DFT results

compound, space group, method, electron effective mass [m_e]
CNS₂F₅, P1̄, r2SCAN+rVV10, 7.00
Li₃BS₃ (lithium orthothioborate), Pnma, r2SCAN, 1.70
Na₂CaMgBi₂, Pmc2₁, r2SCAN+rVV10, 0.08
NaMgIrH₆, P4̄3m, r2SCAN, 0.53
ZnGaAlTe4, I-4, r2SCAN+rVV10, 0.34
Sc₄In₂O₉, P3̄c1, r2SCAN, 0.54
CsOsO3N, Pnma, r2SCAN, 3.60
Li₂HfTiPt₂Ga₂, P4̄m2, r2SCAN, 1.50
Na3Li3MnI8, R-3m, r2SCAN+U+rVV10, 2.40
CsRb₂Pb₂Br₇, C2/m, r2SCAN+rVV10, 0.33
SeI₃, C2/m, r2SCAN+rVV10, 0.95
Sr3Cu2Fe2O5S2, I4/mmm, r2SCAN, 21.00
Cs3As2Br6Cl3, P-3m1, r2SCAN+rVV10, 0.39
Na4SiSe4, Pnma, r2SCAN+rVV10, 0.29
Rb₃AcBi₂S₆, C2/m, r2SCAN+rVV10, 0.92
Ba₂YFeO₅, Cmc2₁, r2SCAN+U, 23.00
ErCrO₃ (erbium chromite), Pnma, r2SCAN+U, 1.40
C₁₁H₉Cl₂N₃O₅, P1̄, r2SCAN+rVV10, 28.00
Li₃CuZr₂S₆, C2/m, r2SCAN, 0.78
Li3La2CeS6, C2/m, r2SCAN, 0.70
HfVI₆, P3̄1m, r2SCAN+U+rVV10, 2.70
Tl₃UGe₂Se₆, C2/m, r2SCAN+rVV10, 2.80
SrHfS₃ (strontium hafnium sulfide), P2₁/m, r2SCAN, 0.70
SrPdNpO₆, P3̄1c, r2SCAN, 6.30